DFT results

crystal & space group & theory & remark & result \\
\hline
BO3PSr3 & P63/mmc, No. 194 & r²SCAN with HSE06 band edges & only lower bounds & p type limit above valence band 0.05 eV \\
3R-MoSeS & R3m & r²SCAN+rVV10 with HSE06 band edges & - & p type limit above valence band -1.34 eV; n type limit below conduction band -0.76 eV \\
BaBi2O6 & P-31m, No. 162 & r²SCAN with HSE06 band edges & - & p type limit above valence band 1.43 eV; n type limit below conduction band -1.04 eV \\
F8Ge3 & P21/c, No. 14 & r²SCAN+rVV10 with HSE06 band edges & - & p type limit above valence band 1.56 eV \\
Sr2Zr7O16 & R-3 & r²SCAN with HSE06 band edges & only lower bounds & p type limit above valence band 1.62 eV; n type limit below conduction band 0.37 eV \\
La5Li5N12Si4 & P-4b2, No. 117 & r²SCAN with HSE06 band edges & - & p type limit above valence band 1.06 eV; n type limit below conduction band 0.23 eV \\
ErPO4 & I41/amd & r²SCAN with HSE06 band edges & - & p type limit above valence band 0.68 eV; n type limit below conduction band 1.98 eV \\
Ca2P2S6 & P21/c & r²SCAN with HSE06 band edges & only lower bounds & p type limit above valence band 0.22 eV; n type limit below conduction band 1.59 eV \\
Al2Mo3O12 & Pbcn & r²SCAN with HSE06 band edges & - & p type limit above valence band 1.44 eV \\
GeIrSe & P21, No. 4 & r²SCAN with HSE06 band edges & - & p type limit above valence band 0.33 eV; n type limit below conduction band 0.06 eV \\
O2SSeSr2Zn2 & P3m1, No. 156 & r²SCAN with HSE06 band edges & - & p type limit above valence band 0.36 eV; n type limit below conduction band 0.08 eV \\
Al2Te5 & C2/m, No. 12 & r²SCAN+rVV10 with HSE06 band edges & - & p type limit above valence band -0.26 eV; n type limit below conduction band 0.36 eV \\
FeRuSiTi & F-43m, No. 216 & r²SCAN with HSE06 band edges & - & p type limit above valence band -0.52 eV; n type limit below conduction band 0.75 eV \\
Sb2Se3 & C2/m, No. 12 & r²SCAN+rVV10 with HSE06 band edges & - & p type limit above valence band -0.14 eV; n type limit below conduction band 0.17 eV \\
As3LaZn3 & Pnma, No. 62 & r²SCAN with HSE06 band edges & - & p type limit above valence band -0.60 eV; n type limit below conduction band -0.28 eV \\
AgCd2InSe4 & I-42m, No. 121 & r²SCAN+rVV10 with HSE06 band edges & - & p type limit above valence band 0.49 eV; n type limit below conduction band -0.14 eV \\
BiCu3S3 & P212121, No. 19 & r²SCAN with HSE06 band edges & - & p type limit above valence band 0.06 eV; n type limit below conduction band 0.79 eV \\
Ca4O9Ta2 & P21/c, No. 14 & r²SCAN with HSE06 band edges & - & p type limit above valence band 2.08 eV; n type limit below conduction band 0.44 eV \\
CuLa3Se7Sn & P63, No. 173 & r²SCAN+rVV10 with HSE06 band edges & - & p type limit above valence band 0.04 eV; n type limit below conduction band 0.48 eV \\
HgBeTe2 & I-42d & r²SCAN+rVV10 with HSE06 band edges & - & p type limit above valence band -0.53 eV; n type limit below conduction band 0.79 eV \\
CuGeSe7Y3 & P63, No. 173 & r²SCAN with HSE06 band edges & - & p type limit above valence band 0.35 eV; n type limit below conduction band 0.62 eV \\
Al2O9Y4 & P21/c, No. 14 & r²SCAN with HSE06 band edges & - & p type limit above valence band 1.44 eV; n type limit below conduction band 0.53 eV \\
Cu2HgSSe3Sn & Cm, No. 8 & r²SCAN with HSE06 band edges & - & p type limit above valence band 0.13 eV; n type limit below conduction band -0.20 eV \\
scheelite-type CaMoO4 & I41/a, No. 88 & r²SCAN with HSE06 band edges & only lower bounds & p type limit above valence band 1.24 eV; n type limit below conduction band -0.37 eV \\